r²SCAN+rVV10//rev-vdW-DF2 run on nickel monosilicide (Pnma), (102) slab, outer planes as cut: Ni/Si/Ni/Ni at depths of 0.0/0.1/0.6/1.3 Å, axes: 5.2 × 3.4 × 5.6 Å (remark: not checked against measurements) finished: work function = 4.46 eV; vs experiment: NiSi (Pnma): work function 4.7 eV
transition-state theory on HSE06-D3(BJ)//r²SCAN+rVV10 run on α-cristobalite SiO2(101) with 4.9 Si-H per nm², reaction Si-H* + Ru(tmm)(CO)3 → Si-Ru(CO)3(tmm·H)* (Ru(tmm)(CO)3 = tricarbonyl(trimethylenemethane)ruthenium), 1.63 nm² cell, gas at 10 Pa (remark: r2SCAN+rVV10 missed its lab check on sticking probabilities; with estimated vibrations) finished: log10 of the net rate per site in s⁻¹, ignoring competing reactions (150 °C) = -24.0, log10 of the net rate per site in s⁻¹, ignoring competing reactions (250 °C) = -19.2, log10 of the net rate per site in s⁻¹, ignoring competing reactions (350 °C) = -16.0, log10 of the net rate per site in s⁻¹, ignoring competing reactions (450 °C) = -13.6
optB88-vdW//rev-vdW-DF2 run on decomposition of adsorbed SiHN(C(CH3)(NCH3))(CH3) to adsorbed N,N'-dimethylacetamidinate and adsorbed SiH over Rh(111), Me-amd: N,N'-dimethylacetamidinate (remark: the same calculation in rev-vdW-DF2 missed its lab check) finished: activation barrier from the adsorbed reactant = 0.23 eV
r²SCAN+rVV10 run on a-HfO2 slab with 6.7 surface OH per nm², reaction O-H* + Hf(NMe2)4 → O-Hf(NMe2)3* + HNMe2 (Hf(NMe2)4 = tetrakis(dimethylamido)hafnium) at a full inhibitor layer of butanethiol (bound by BuSH + OH* → C4H9S* + H2O; 3.3 per nm²), less one molecule per cell,, slab cell with a surface area of 1.19 nm² (remark: not checked against measurements; one patch of a glass that a learned potential made; the separated products may be too high) finished: reaction energy (from the separated reactants to the separated products) = -1.52 eV
LDA run on cation–anion codoped Pca2₁ ZrO2 (Ga on 12.5% of cation sites, F on 6.25% of anion sites), no applied stress, random alloy modelled by one Zr28Ga4O60F4 SQS, single-domain, axis convention: 1 the longest axis, 3 parallel to P on the fluorite-referenced branch (remark: not checked against measurements) finished: elastic constant C44 = 73 GPa, elastic constant C55 = 48 GPa, elastic constant C66 = 93 GPa
PBE0-D3(BJ)//ωB97X-D3(BJ) run on gas-phase dissociative ionization e⁻ + Ir(MeCp)2 → Ir(MeCp) + MeCp⁺ + 2 e⁻ (remark: not checked against measurements; a ground state's spin is unsure) finished: thermochemical threshold energy at 0 K = 12.51 eV
r²SCAN+rVV10 run on amorphous Si3N4 film surface with NH2 and NH site densities of 4.3 and 4.3 nm⁻², respectively, reaction [C3H4F3S]* + MoCl5 → Cl* + [C3H4F3S]MoCl4 at a full inhibitor layer of CF3C2H4SH (bound by CF3C2H4SH + NH2* → C3H4SF3* + NH3; 3.4 per nm²), slab cell with a surface area of 1.16 nm² (remark: an unconfirmed saddle; one patch of a glass that a learned potential made; the slab has a lower form) finished: reacting Mo-S distance at the transition state = 2.35 Å, reacting Cl-Si distance at the transition state = 2.37 Å, reacting Mo-Cl distance at the transition state = 2.51 Å, reacting S-Si distance at the transition state = 2.62 Å
rev-vdW-DF2 run on SiHF2 on the Si-terminated IrSi(011) surface (axes b < a < c) (remark: this method missed its lab check) finished: formation energy (against HF(g), SiH4(g) and H2(g)) = -3.99 eV
LAK ΔSCF on r²SCAN geometries run on amorphous multicomponent oxide with In, Ga and Zn cations in a mole ratio of 1:3:2, O atom (neighbours Ga at 1.82 Å (which has 3 O), Ga at 1.87 Å (4 O), Ga at 1.98 Å (4 O); 2.84 Å from the defect) at an O vacancy holding one H (charge +1; as H on metal; the missing O was bonded to 2 Ga and 1 Zn; nearest metals Ga at 2.0 Å, Ga at 2.0 Å, Zn at 2.9 Å, Ga at 3.2 Å and Ga at 3.3 Å) (remark: not checked against measurements; a learned potential made the glass; without the cell's charged background, about 0.2 eV higher per unit of positive charge) finished: core-level O 1s binding-energy shift (relative to its element's mean in the defect-free film) = 0.66 eV
CCSD(T)//ωB97X-D3(BJ) run on the gas-phase dissociation InClBr → InCl + Br (remark: not checked against measurements) finished: bond dissociation energy at 0 K = 1.29 eV
LDA run on aluminum- and molybdenum-doped TiO2 anatase (2 Al and 1 Mo in place of titanium in 8 formula units), lowest-energy ordering found, mechanically free, monoclinic Cm, ideal anatase axes chosen so that a ≤ b (remark: not checked against measurements; includes local shifts around the defects) finished: mean polar displacement of Ti along a = 0.000 Å, mean polar displacement of Ti along b = 0.015 Å, mean polar displacement of Ti along c = 0.031 Å, ionic polarization from formal charges = 1.8 μC/cm²
HSE06-D3(BJ)//r²SCAN+rVV10 run on otherwise hydrogen-covered silicon (001)-(2×1) surface, reaction SnH3* + H* → SnH2* + H2(g) (elimination from an adsorbed fragment; the group's H leaves with the other site's H) at neighbouring atoms of two dimers in one row (Ge-SnH3 and Ge-H), lateral cell area of 2.36 nm² (remark: not checked against measurements; a spin crossing wasn't calculated) finished: activation barrier = 1.82 eV, overall barrier (largest rise from any state to a later one, desorption included) = 1.82 eV
PBEsol on HSE06 geometries run on 4H-SiC (P63mc), F on C's site, 4H polytype, charge +2, spin 1/2, on the quasi-cubic site of C, about Cs symmetry, nucleus: Si with 4 C at 1.87 to 1.91 Å, 2.88 Å from the atom with the most spin, mean of 2 alike (remark: this charge is never the stable one; rough, as it's sensitive to the k-mesh; the isotropic part lacks core polarization) finished: isotropic ²⁹Si hyperfine coupling a = -30.0 MHz, axial ²⁹Si hyperfine coupling b (A∥ = a + 2b) = -1.07 MHz
HSE06 on r²SCAN+rVV10 geometries run on tetragonal (P42/nmc) Hf0.5Zr0.5O2 with Sc on 6.25% of the cation sites and Ta on 6.25% of the cation sites, stress-free, one quasi-random Hf14Zr14Sc2Ta2O64 cell (remark: not checked against measurements) finished: highest filled level relative to the polar Pca21 phase's (aligned at the anions) = -0.16 eV, lowest empty level relative to the polar Pca21 phase's (aligned at the anions) = 0.05 eV
r²SCAN-D4//ωB97X-D3(BJ) run on gaseous Rh(MeCp)(C2H4), name: (ethylene)(methylcyclopentadienyl)rhodium finished: electronic energy of the triplet relative to the singlet = 0.34 eV
r²SCAN-D4//ωB97X-D3(BJ) run on gas-phase conversion of MoOCl4 to MoO(SiH3)Cl3 via silylation by Si2H6 with release of SiH3Cl (remark: not checked against measurements) finished: reaction enthalpy at 298 K = -34.5 kJ/mol
transition-state theory on optB88-vdW//r²SCAN+rVV10 run on clean Cu(111) surface, reaction HfCp(NMe2)3 → C11H22HfN3* + H* (by C-H scission; HfCp(NMe2)3 = (cyclopentadienyl)tris(dimethylamido)hafnium) at a full inhibitor layer of hexanethiol (bound by HexSH → C6H13S* + ½ H2; 6.1 per nm²), less one molecule per cell,, lateral cell area 1.48 nm², under 10 Pa of gas (remark: not checked against measurements; a lower path may exist; a surface atom is drawn up, over an unknown barrier; from a constrained structure, not a true saddle; with estimated vibrations) finished: Arrhenius activation energy of the reaction from the adsorbed state (250 °C) = 3.39 eV, log10 of the rate constant of the reaction from the adsorbed state in s⁻¹ (250 °C) = -19.9, log10 of the reaction probability per collision (250 °C) = -32.1
CCSD(T)//ωB97X-D3(BJ) run on the gas-phase protolysis MoO2F2 + HCl → MoO2ClF + HF (remark: the same calculation in ωB97M-V missed its lab check on transition metals' reaction enthalpies) finished: reaction enthalpy at 298 K = -7.0 kJ/mol
optB86b-vdW on r²SCAN geometries run on TiAl3 (I4/mmm), In on Al's site, the lowest of the inequivalent sites (remark: not checked against measurements) finished: solution energy (against bulk In and bulk Al) = 0.76 eV
ωB97M-V/SMD//B3LYP-D4 run on third transition state in the aqueous cleavage of the Si-As bond of SiH2(OH)-AsH2 (a cluster model of arsenic-doped silicon) by OH⁻, 3 further explicit waters, etchant at 1 mol/L, associative path; at this point: H transfer finished: intrinsic atomic orbital charge on the central Si = 1.35 e, intrinsic atomic orbital charge on the leaving As = -0.39 e
PBEsol + Landauer transport run on fcc Rh(111) / one sheet of h-BN / fcc Rh(111) junction, listed from the bottom up, matched at 13:16:13 surface cells, strained by up to 1.8%, each crystal's close-packed rows turned from the last one's by 14° then 14°, the two leads aligned, taking the sheet's zigzag rows (remark: the same calculation in r2SCAN missed its lab check on sharp joins of pure metals; an idealized interface; a layer is distorted or partly rebuilt) finished: specific resistance = 1.74 fΩ m², mean electron reflection probability = 79.0 %, Landauer conductance per area = 0.4532 ×10¹⁵ S/m²
PBE0-D3(BJ)//ωB97X-D3(BJ) run on gaseous MoH(CO), name: carbonylhydridomolybdenum (remark: not checked against measurements; a ground state's spin is unsure) finished: adiabatic electron affinity = 1.08 eV, anion vertical detachment energy = 1.40 eV
r²SCAN-D4//ωB97X-D3(BJ) run on CF2Br⁻ formation by electron impact on gas-phase CF2BrCF2Br (ion-pair channel, with CF2Br⁺ as co-product), parent molecule: 1,2-dibromotetrafluoroethane (remark: not checked against measurements) finished: thermochemical threshold energy at 0 K = 9.68 eV
r²SCAN-D4//ωB97X-D3(BJ) run on neutral loss of N2 on electron ionization of gaseous Mo(CO)2(N2) (products: Mo(CO)2⁺ + N2 + 2 e⁻) (remark: not checked against measurements) finished: thermochemical threshold energy at 0 K = 8.83 eV